Computed values

| Compound | Case | Theory | Remark | C 1s binding energy (referenced to the vacuum level of the adsorbate-free surface, calibrated to one measured line) [eV] |
|---|---|---|---|---|
| hydroxylated monoclinic HfO$_{2}$(-111) surface (2.3 terminal OH/nm², 2.3 bridging OH/nm²) | C atom (bonded to 3 H and C; one of 4 alike) of intact adsorbed Si(OEt)4, areal coverage of 0.76 per square nanometer | HSE06 ΔSCF on r2SCAN+rVV10 geometries | its lab check passed, but had no case like this | 289.75 |